According to LDA (SIESTA, unrelaxed, minimal basis), a (10-11) grain boundary in Ru with interstitial C at site 1 has a GB resistance-area product (RA) of 0.4916 fΩ m².